surface step RhCl3* + B* → RhCl2* + BCl* on the (111) face of rhodium / r2SCAN+rVV10//rev-vdW-DF2 (remark: the same calculation in rev-vdW-DF2 missed its lab check; the slab's lower magnetic state isn't used) / activation barrier from the separately adsorbed reactants 0.48 eV
reaction CoCp(CO)2* + H* → Co(CO)2* + CpH* on Co/Si-terminated CoSi2(110) / RPBE//rev-vdW-DF2 (remark: the saddle is only one stage's, and another may be higher; DFT didn't follow the whole path) / activation barrier from the separately adsorbed reactants 0.64 eV
reaction Mo((CH3)3CN)2Cl2* + AlH3* → Mo((CH3)3CN)2Cl* + AlH3Cl* on Mo(110) / RPBE//rev-vdW-DF2 (remark: a lower path, on which other bonds change too, may exist; the barrier may be far too high, as the path may not begin at the reactant's lowest pose) / activation barrier from the separately adsorbed reactants 1.10 eV
reaction TiCpCl2* + Al(CH3)2Cl2* → Ti(CH3)CpCl2* + Al(CH3)Cl2* on Al-terminated Al3Ti(110) / r2SCAN+rVV10//rev-vdW-DF2 (remark: the same calculation in rev-vdW-DF2 missed its lab check; may include the slab's own magnetism; only an estimate, as no saddle converged; further bonds break past the saddle) / activation barrier from the separately adsorbed reactants 2.11 eV
Al(CH3)3* + RuF5* → Al(CH3)3F* + RuF4* on RuAl(100) (Al termination) / r2SCAN+rVV10//rev-vdW-DF2 (remark: the same calculation in rev-vdW-DF2 missed its lab check; a lower minimum lies just before the saddle; DFT didn't follow the whole path) / activation barrier from the separately adsorbed reactants 0.26 eV
the reaction Al(C2H5)2* + IrF6* → Al(C2H5)2F* + IrF5* on Al/Ir-terminated IrAl(110) / RPBE//rev-vdW-DF2 (remark: the surface itself rearranges; the top lies below the separated reactants or products) / activation barrier from the separately adsorbed reactants -0.03 eV
the reaction SiH4* + Cl* → SiH3* + HCl* on Ni-terminated δ-Ni2Si(100) (axes b < a < c) / r2SCAN+rVV10//rev-vdW-DF2 (remark: the same calculation in rev-vdW-DF2 missed its lab check) / activation barrier from the separately adsorbed reactants 1.17 eV
the reaction Ru(acac)3* + H* → Ru(acac)2* + Hacac* on Ru(10-11), Hacac: acetylacetone (enol), acac: acetylacetonate / r2SCAN+rVV10//rev-vdW-DF2 (remark: the same calculation in rev-vdW-DF2 missed its lab check; close to its periodic image, so may depend on the cell's size; the saddle is only one stage's, and another may be higher; the barrier may be far too high, as the path may not begin at the reactant's lowest pose; DFT didn't follow the whole path) / activation barrier from the separately adsorbed reactants 1.97 eV
reaction Ir(acac)(CO)2* + O* → Ir(CH3C(O)CC(CH3)O)(CO)2* + OH* on Ir(111) precovered with 5.0 O per nm², 1.61 nm² cell, acac: acetylacetonate / optB88-vdW//rev-vdW-DF2 (remark: the same calculation in rev-vdW-DF2 missed its lab check on clean surfaces' barriers) / activation barrier from the separately adsorbed reactants 1.89 eV
reaction Ru(acac)2* + H* → Ru(acac)* + Hacac* on Ru/Si-terminated CsCl-type RuSi(110), Hacac: acetylacetone (enol), acac: acetylacetonate / r2SCAN+rVV10//rev-vdW-DF2 (remark: the same calculation in rev-vdW-DF2 missed its lab check; the surface itself rearranges; the barrier may be too low, as DFT didn't follow the whole path; DFT didn't follow the whole path) / activation barrier from the separately adsorbed reactants 1.43 eV
surface reaction Al(N(CH3)2)3(ads) + ScBr3(ads) → Al(N(CH3)2)3Br(ads) + ScBr2(ads) on Al/Sc-terminated Al3Sc(111) / r2SCAN+rVV10//rev-vdW-DF2 (remark: the same calculation in rev-vdW-DF2 missed its lab check) / activation barrier from the separately adsorbed reactants 1.31 eV
reaction Ti(Cp)* + H* → Ti* + CpH* on Si-terminated C49-TiSi2(021) (axes a < c < b) / rev-vdW-DF2 (remark: this method missed its lab check; only an estimate, as no saddle converged) / activation barrier from the separately adsorbed reactants 2.74 eV